[DFT (r2SCAN)] Mg2Zr6N9 (C2/m, #12): density = 5.70 g/cm³, energy above competing phases = 28 meV/atom, cohesive energy = 6.45 eV/atom, states at Fermi level = 0.18 per eV per atom
[hybrid DFT (HSE06)] indium tantalate (P4/m, #83): calculated least direct gap = 4.94 eV
[r²SCAN (on a learned potential's structures, which DFT didn't relax again where its forces were small, with any size correction from that potential's own relaxations)] K2NaSbO4 (P2/c, #13), ion: O, by: vacancy, directions: 1 (remark: here with no correction for the supercell's size): migration barrier for O by vacancies along the easiest path = 0.34 eV
[DFT (r2SCAN)] Li4SrCu3F12 (Im-3, #204) (remark: the magnetic order is undecided): net moment = 0.1 μB per atom
[DFT (r2SCAN)] Hf11ZrNi12 (Imm2, #44): density = 11.91 g/cm³, energy above competing phases = 0 meV/atom, cohesive energy = 5.98 eV/atom, states at Fermi level = 0.56 per eV per atom
[DFT (r2SCAN)] Ba12HfO8(O2)6 (I4/mmm, #139): shear modulus = 40 GPa, Young's modulus = 102 GPa
[r²SCAN+rVV10] RbKY2Ti2Sn2O12 (P21, #4): calculated band gap = 3.1 eV
[vdW-DF3-opt2] TiTa3S2 (P4/nmm, #129): density = 10.87 g/cm³, energy above competing phases = 64 meV/atom, states at Fermi level = 0.48 per eV per atom
[r²SCAN+rVV10, against HSE06's band edges] CuBe2GaTe4 (I-4, #82), H_i center: defect's donor level, below the conduction-band bottom = 0.93 eV, defect's acceptor level, above the valence-band top = 0.68 eV, defect's deepest level, from the nearer band edge = 0.68 eV, formation energy of interstitial H⁺ at the valence-band top = 1.49 eV
[r²SCAN+rVV10] TlGa3(BO3)4 (R32, #155): calculated least direct gap = 2.14 eV
[DFT (r2SCAN)] Si2As2H7 (P-1, #2): density = 1.99 g/cm³, energy above competing phases = 69 meV/atom, cohesive energy = 2.83 eV/atom
[DFT (r2SCAN)] (01-18) BiInSe3 surface (R3m, #160): surface energy = 0.3 J/m²